- SnGe3Si6 [I-4m2]: vdW-DF2 calculated largest energy gap near the Fermi level 0.531 eV, calculated electronic gap between occupied and empty levels 0.531 eV
- GeInN2Zr4 [P-6m2], Ge_In^0, relative to the pure elements, supercell of 32 atoms: DFT (PBEsol) formation enthalpy -0.05 eV
- Al3CoRu2 [P4/nmm], (100) face, thickness t = 4.1 Å: r2SCAN meta-GGA magnetic moment 0.38 μB/atom
- perovskite HfS3Sr [Pnma], (100) face, thickness t = 3.5 Å: HSE06 hybrid DFT valence band maximum below the vacuum level 5.69 eV
- MgCd2Se2Te [P3m1], (11-20) surface, 8.7 Å film: rMS-RPBEl (remark: doubtful: it includes the strain energy of another functional's geometry) γ_surf 0.20 J m⁻²
- Al2C3Ti4W [R3m], V_Ti^0 (site 3 of 4), 40 atoms/cell: HSE06 hybrid DFT electronic density of states near the Fermi level (within about 0.4 eV) 0.353 states/eV per atom
- ordered Rb0.5K0.5C [Pnma], (010) face, thickness t = 5.7 Å: r2SCAN meta-GGA CBM depth below vacuum 0.46 eV
- Cl5NiRb2 [I4mm]: DFT (PBEsol) polycrystalline shear modulus in the Voigt-Reuss-Hill approximation 6.87 GPa, Young's modulus E in the Hill approximation 17.73 GPa, elastic constant C11 21.82 GPa, elastic constant C12 9.05 GPa, elastic constant C13 11.25 GPa, elastic constant C33 20.17 GPa
- φ-AgIn2 [I4/mcm], Lu_In, substituted fraction x = 1/16: r2SCAN meta-GGA electronic density of states near the Fermi level (within about 0.4 eV) 0.370 states/eV per atom
- NiAlO4 [Pmmm]: MACE-MPA-0 (machine-learned potential) maximum phonon frequency at Γ (simulation cell) 602.1 1/cm
- Ag2CoCu [Pmm2], Mn_Cu, 25% Mn-doped: r2SCAN meta-GGA unit-cell edge length a 2.733 angstrom, lattice constant b 4.488 angstrom, cell parameter along the c axis 4.840 angstrom, average nearest-neighbor distance at the 12-coordinate dopant site 2.767 angstrom, relative change in volume per atom 1.945 %
- AgF2Ni [R-3m], (11-20) face, thickness t = 4.4 Å: HSE06 hybrid DFT magnetic moment 0.44 μB/atom
- Ni4P2Zr [P4_2/mnm], Ni_P^0, 28 atoms/cell: DFT (PBEsol) electronic density of states near the Fermi level (within about 0.4 eV) 0.785 states/eV per atom
- Ni6Sc2Si, film with its surfaces parallel to the (0001) planes, approximately 11 Å thick, indexed in the ordered unit cell, with Pt on the outermost Ni sites: HSE06 hybrid DFT calculated band gap 0.00 eV
- BiLaO4 [P2_1/c], S_O (site 4 of 4), substituted fraction x = 1/16: PBEsol+D3(BJ) calculated largest energy gap near the Fermi level 1.945 eV, calculated electronic gap between occupied and empty levels 0.775 eV
- Ca2Pt3RuSi4 [P-4m2], Ca_Si^0 (site 2 of 3), relative to the pure elements, supercell of 40 atoms: HSE06 hybrid DFT (remark: doubtful: it includes the strain energy of another functional's geometry) formation enthalpy 0.81 eV